Simulation summary

| formula | space group | functional | formation energy [eV/atom] |
|---|---|---|---|
| B4 Sc1 Ta3 | #25 | PBEsol | -0.75 |